First-principles data

Sr2AgHg (No. 38) / rev-vdW-DF2 / density of states within about 0.2 eV of the Fermi energy: 0.655 states/eV per atom / mean Fermi velocity ⟨vF⟩: 4.335 10⁵ m/s / VRH shear modulus G: 11.69 GPa / VRH-averaged elastic modulus E: 30.94 GPa / Poisson's ratio (Voigt–Reuss–Hill average): 0.323 / polycrystalline longitudinal sound velocity: 2.694 km/s
ordered Ti2Se0.5S0.5 (No. 187), on the lattice of Hf4SeS / DFT (PBEsol) (remark: doubtful: the average over energy may be far from the value at the Fermi level itself, and can even change the other way) / density of states within about 0.2 eV of the Fermi energy: 0.939 states/eV per atom
HfV2N (No. 129), on the lattice of TiV2N / MN12-L / density of states within about 0.2 eV of the Fermi energy: 0.821 states/eV per atom
Ti2S3 (C2/m), on the lattice of Sc2S3 / DFT (r2SCAN) / density of states within about 0.2 eV of the Fermi energy: 0.509 states/eV per atom / spin polarization near the Fermi level: 87.19 % / largest atomic spin magnetic moment: 1.106 μB
Nb4B2SnTe (No. 187), +2.4% uniaxial strain along [11-20], other dimensions held / DFT (PBEsol) / density of states within about 0.2 eV of the Fermi energy: 0.414 states/eV per atom / E_strain: 6.625 meV/atom / uniaxial stress (+ tensile, − compressive): 5.542 GPa
hcp elemental silver, +4.5% shear strain between [0001] and [11-20] / DFT (LDA) / density of states within about 0.2 eV of the Fermi energy: 0.277 states/eV per atom / mean Fermi velocity ⟨vF⟩: 13.18 10⁵ m/s / E_strain: 2.146 meV/atom / shear stress: 1.242 GPa
CoMn (No. 221) / DFT (PBEsol) / density of states within about 0.2 eV of the Fermi energy: 0.896 states/eV per atom / mean Fermi velocity ⟨vF⟩: 3.177 10⁵ m/s / spin polarization near the Fermi level: 80.84 % / largest atomic spin magnetic moment: 2.731 μB
MgScCu2 (No. 194) / hybrid DFT (HSE06) / density of states within about 0.2 eV of the Fermi energy: 0.515 states/eV per atom
InGeGaTe3 (No. 107), +1% biaxial strain in the (100) plane / hybrid DFT (HSE06) (remark: doubtful: the average over energy may be far from the value at the Fermi level itself, and can even change the other way) / density of states within about 0.2 eV of the Fermi energy: 0.321 states/eV per atom
V4Ni (No. 12), -1.5% biaxial strain in the (001) plane / MS-B86bl / density of states within about 0.2 eV of the Fermi energy: 1.160 states/eV per atom
Zr4Ru (No. 87) / optPBE-vdW / density of states within about 0.2 eV of the Fermi energy: 1.139 states/eV per atom
La2Rh3Ge (R-3m), on the lattice of Y2Rh3Ge / hybrid DFT (HSE06) / density of states within about 0.2 eV of the Fermi energy: 0.407 states/eV per atom